## CeY2UO8 [Pmmm]
r2SCAN shifted to the HSE06 gap results
RI at 589 nm (along a): 2.48
n_b(589 nm): 2.37
n (E ∥ c, λ = 589 nm): 2.43